DFT results

* a-Ge35Sb26Se39: r²SCAN+rVV10 (remark: a learned potential made the glass; this method failed its lab check; its conductivities tend to be low) Allen-Feldman thermal conductivity (600 K) 0.183 W/(m K)
* a-Ti33.33O66.67 (at.%), Cl at an interstitial site: HSE06 (remark: this method missed its lab check; a learned potential made the glass) standard deviation over sites of the vertical level above valence band (charge 0 to +1) 0.26 eV, standard deviation over sites of the vertical level above valence band (charge 0 to -1) 0.45 eV